Computed values

Calculations on Ta3NbCo8 in R3m with PET-OMat-S (machine-learned potential) yield a lowest zone-center optical phonon frequency (negative if imaginary) of 15.10 cm⁻¹.